DFT results

Compound & Case & Method & Wiberg bond index (WBI) for Ti–O(carboxyl) & Wiberg bond order from Ti to the ligand's alcohol OH & Lowest Ti–hydroxide bond order (Wiberg) & Maximum Ti–OH Wiberg bond index & Ti–O(water) Wiberg bond order \\
\hline
aqueous [Ti(C2H3O3)(OH)3(H2O)] & distorted octahedral, singlet, ligand bound by 1 alcohol OH and 1 carboxyl O, protonated at coordinated alcohol O; ligand, in any protonation state: glycolate & ωB97M-V/SMD//B3LYP-D4 with no outer waters & 0.49 & 0.27 & 0.96 & 0.98 & 0.22 \\